At the DFT-HSE06 level, a Li interstitial (Li<sub>i</sub>) in triclinic Ge<sub>4</sub>SeS<sub>3</sub> (P-1, #2) (an ordered alloy) shows a closest lithium–sulfur distance, charge state +1 of 2.32 Å.